Simulation summary

According to transition-state theory on HSE06-D3(BJ)//r²SCAN+rVV10, isopropoxodimethylaluminium adsorbed on a full inhibitor layer of acetic acid (bound by AcOH + OH* → C2H3O2* + H2O; 3.4 per nm²) on a-SiO2 (4.1 OH/nm²) (1.45 nm² cell) (remark: not checked against measurements; one patch of a glass that a learned potential made; the slab has a lower form; with estimated vibrations) has an activation energy for molecular desorption from the Arrhenius equation at 250 °C of 1.36 eV, a decadic logarithm of the molecular desorption rate constant in s⁻¹ at 150 °C of 4.5, a decadic logarithm of the molecular desorption rate constant in s⁻¹ at 250 °C of 7.6 and a decadic logarithm of the molecular desorption rate constant in s⁻¹ at 350 °C of 9.7.